Simulation summary

1. Q³ α-cristobalite SiO2(101) surface (4.9 SiOH nm⁻²), band of the Si-O stretch of OH bonded to Si (one mode per cell) at the reacting site after the step O-MoCl4* + H2S → O-MoCl3(SH)* + HCl (earlier: MoCl5 binds at O-H and loses Cl as HCl), slab model with a cell area of 1.6 nm²: PBEsol (remark: not checked against measurements; the product may have lower forms) IR intensity per cell from the dynamic dipole normal to the surface 15 km/mol
2. clean Si(001)-(2×1) surface, band of the Ge-B stretch of BH2 bonded to two Ge (the lower in wavenumber of 2 such; one mode per cell) at the reacting site after the step BH3(g) → BH2* + H* (at the two atoms of one dimer (bare Ge and bare Ge)), slab model with a cell area of 2.4 nm²: rev-vdW-DF2 (remark: not checked against measurements; the product may have lower forms) IR intensity per cell from the dynamic dipole normal to the surface 0.0 km/mol
3. β-Si3N4(0001) with NH2 and NH coverages of 6.0 and 6.0 nm⁻², band of the rock of CH3 bonded to N (the lower in wavenumber of 2 such; one mode per cell) at the reacting site after the step N-Hf(NH2)(NEtMe)2* + NH3 → N-Hf(NH2)2(NEtMe)* + HNEtMe (earlier: Hf(NEtMe)4 binds at N-H and loses NEtMe as HNEtMe, then NH3 replaces the grafted group's NEtMe with NH2, releasing HNEtMe), slab model with a cell area of 1.5 nm²: PBEsol (remark: not checked against measurements; the product may have lower forms; rough, from few k-points) IIR per cell (in-plane, x + y) 1.1 km/mol
4. uncovered (0001) face of ruthenium, band of the antisymmetric N-C stretch of CH3 bonded to N (mixed with the rock of CH3 bonded to N; one mode per cell) at the reacting site before the step NMe2* → MeN=CH2* + H* (earlier: NMe2 is adsorbed alone), slab model with a cell area of 1.0 nm²: r2SCAN+rVV10 (remark: not checked against measurements) IR intensity per cell from the dynamic dipole normal to the surface 0.0 km/mol